[PBE0] NaLi2Ga3S3Se3 (P31m, #157) (remark: doubtful: it includes the strain energy of another functional's geometry): ΔH_mix relative to LiGaSSe (P3m1) and NaGaSSe (P3m1) = 12.99 meV atom⁻¹